Simulation summary

Compound & Space group & System & Functional & Remark & Result \\
\hline
barium copper gallium fluoride BaCuGaF$_6$ & #5 & n-type conduction & HSE06+SOC & - & Seebeck coefficient α for a doping density of 1e+18/cm³ at 300 K -427 μV/K; Seebeck coefficient α for a doping density of 1e+19/cm³ at 300 K -235 μV/K; Seebeck coefficient α for a doping density of 1e+20/cm³ at 300 K -80 μV/K \\
rock-salt BaSe & Fm-3m & electrons & HSE06+SOC & - & Seebeck coefficient α for a doping density of 1e+18/cm³ at 300 K -493 μV/K; Seebeck coefficient α for a doping density of 1e+19/cm³ at 300 K -298 μV/K; Seebeck coefficient α for a doping density of 1e+20/cm³ at 300 K -123 μV/K; Seebeck coefficient α for a doping density of 1e+21/cm³ at 300 K -31 μV/K \\
CsGaS$_2$-mC16 & - & n-type conduction & HSE06+SOC & - & Seebeck coefficient α for a doping density of 1e+18/cm³ at 300 K -468 μV/K; Seebeck coefficient α for a doping density of 1e+19/cm³ at 300 K -298 μV/K; Seebeck coefficient α for a doping density of 1e+21/cm³ at 300 K -58 μV/K \\
MgGaAlTeSe$_3$ & #1 & n-type conduction & r2SCAN+SOC & - & Seebeck coefficient α for a doping density of 1e+18/cm³ at 300 K -394 μV/K; Seebeck coefficient α for a doping density of 1e+19/cm³ at 300 K -222 μV/K; Seebeck coefficient α for a doping density of 1e+20/cm³ at 300 K -97 μV/K; Seebeck coefficient α for a doping density of 1e+21/cm³ at 300 K -34 μV/K \\
HgC12N6H8Br2 & P-1 & holes & r2SCAN+SOC & The undoped crystal's own electrons and holes change the coefficient by 10 μV/K or more up to 10¹⁸ per cm³ at 900 K, and the second set's often at heavier doping and lower temperature too. Those values hang on the gap, and on giving electrons and holes the same relaxation time. r2SCAN usually makes a gap too narrow. HSE06 gives these bands a gap of 2.51 eV & Seebeck coefficient α for a doping density of 1e+18/cm³ at 300 K 650 μV/K; Seebeck coefficient α for a doping density of 1e+19/cm³ at 300 K 452 μV/K; Seebeck coefficient α for a doping density of 1e+20/cm³ at 300 K 256 μV/K; Seebeck coefficient α for a doping density of 1e+21/cm³ at 300 K 82 μV/K \\
SrHBr & #129 & hole carriers & r2SCAN+SOC & - & Seebeck coefficient α for a doping density of 1e+18/cm³ at 300 K 503 μV/K; Seebeck coefficient α for a doping density of 1e+19/cm³ at 300 K 308 μV/K; Seebeck coefficient α for a doping density of 1e+20/cm³ at 300 K 136 μV/K; Seebeck coefficient α for a doping density of 1e+21/cm³ at 300 K 92 μV/K \\
yttrium bismuth oxide YBiO$_4$ & #15 & n-type conduction & r2SCAN+SOC & - & Seebeck coefficient α for a doping density of 1e+18/cm³ at 300 K -368 μV/K; Seebeck coefficient α for a doping density of 1e+19/cm³ at 300 K -182 μV/K; Seebeck coefficient α for a doping density of 1e+20/cm³ at 300 K -56 μV/K \\
lutetium niobium oxide LuNbO$_4$ & #13 & n-type conduction & HSE06+SOC & - & Seebeck coefficient α for a doping density of 1e+18/cm³ at 300 K -678 μV/K; Seebeck coefficient α for a doping density of 1e+19/cm³ at 300 K -480 μV/K; Seebeck coefficient α for a doping density of 1e+20/cm³ at 300 K -284 μV/K; Seebeck coefficient α for a doping density of 1e+21/cm³ at 300 K -108 μV/K \\
Ba2ZnZrS5 & Cmc21 & electrons & r2SCAN+SOC & - & Seebeck coefficient α for a doping density of 1e+18/cm³ at 300 K -502 μV/K; Seebeck coefficient α for a doping density of 1e+19/cm³ at 300 K -307 μV/K; Seebeck coefficient α for a doping density of 1e+20/cm³ at 300 K -129 μV/K; Seebeck coefficient α for a doping density of 1e+21/cm³ at 300 K -20 μV/K \\
C$_2$H$_{10}$Li$_2$N$_2$O$_8$S$_2$ & #15 & n-type conduction & HSE06+SOC & - & Seebeck coefficient α for a doping density of 1e+18/cm³ at 300 K -513 μV/K; Seebeck coefficient α for a doping density of 1e+19/cm³ at 300 K -316 μV/K; Seebeck coefficient α for a doping density of 1e+20/cm³ at 300 K -133 μV/K; Seebeck coefficient α for a doping density of 1e+21/cm³ at 300 K -27 μV/K \\
C$_{14}$H$_{24}$Ag$_2$F$_4$O$_4$S$_4$ & #2 & hole carriers & r2SCAN+SOC & - & Seebeck coefficient α for a doping density of 1e+18/cm³ at 300 K 659 μV/K; Seebeck coefficient α for a doping density of 1e+19/cm³ at 300 K 460 μV/K; Seebeck coefficient α for a doping density of 1e+20/cm³ at 300 K 263 μV/K; Seebeck coefficient α for a doping density of 1e+21/cm³ at 300 K 70 μV/K \\
Sc$_2$(CN$_2$)$_3$ & #12 & hole carriers & r2SCAN+SOC & - & Seebeck coefficient α for a doping density of 1e+18/cm³ at 300 K 592 μV/K; Seebeck coefficient α for a doping density of 1e+19/cm³ at 300 K 394 μV/K; Seebeck coefficient α for a doping density of 1e+20/cm³ at 300 K 203 μV/K; Seebeck coefficient α for a doping density of 1e+21/cm³ at 300 K 50 μV/K \\
WMo$_3$Te$_2$S$_6$ & #187 & n-type conduction & r2SCAN+SOC & The undoped crystal's own electrons and holes change the coefficient by 10 μV/K or more up to 10²⁰ per cm³ at 300 K, up to 10²⁰ at 600 K and up to 10²¹ at 900 K, and the second set's often at heavier doping and lower temperature too. Those values, of which some even have their sign reversed, hang on the overlap, and on giving electrons and holes the same relaxation time. r2SCAN can close a real gap & Seebeck coefficient α for a doping density of 1e+18/cm³ at 300 K 20 μV/K; Seebeck coefficient α for a doping density of 1e+19/cm³ at 300 K 19 μV/K; Seebeck coefficient α for a doping density of 1e+20/cm³ at 300 K -1 μV/K; Seebeck coefficient α for a doping density of 1e+21/cm³ at 300 K -25 μV/K \\
OsSbTe & #14 & n-type conduction & HSE06+SOC & - & Seebeck coefficient α for a doping density of 1e+18/cm³ at 300 K -541 μV/K; Seebeck coefficient α for a doping density of 1e+19/cm³ at 300 K -345 μV/K; Seebeck coefficient α for a doping density of 1e+20/cm³ at 300 K -167 μV/K; Seebeck coefficient α for a doping density of 1e+21/cm³ at 300 K -82 μV/K \\
copper scandium titanium sulfide CuScTiS$_4$ & #74 & n-type conduction & r2SCAN+SOC & The undoped crystal's own electrons and holes change the coefficient by 10 μV/K or more up to 10²⁰ per cm³ at 300 K, up to 10²⁰ at 600 K and up to 10²¹ at 900 K, and the second set's often at heavier doping and lower temperature too. Those values, of which some even have their sign reversed, hang on the overlap, and on giving electrons and holes the same relaxation time. r2SCAN can close a real gap. HSE06 gives these bands a gap of 0.34 eV & Seebeck coefficient α for a doping density of 1e+18/cm³ at 300 K 19 μV/K; Seebeck coefficient α for a doping density of 1e+19/cm³ at 300 K 5 μV/K; Seebeck coefficient α for a doping density of 1e+20/cm³ at 300 K -72 μV/K; Seebeck coefficient α for a doping density of 1e+21/cm³ at 300 K -41 μV/K \\
LiSiBO$_4$ & #82 & n-type conduction & r2SCAN+SOC & - & Seebeck coefficient α for a doping density of 1e+18/cm³ at 300 K -421 μV/K; Seebeck coefficient α for a doping density of 1e+19/cm³ at 300 K -229 μV/K; Seebeck coefficient α for a doping density of 1e+20/cm³ at 300 K -77 μV/K \\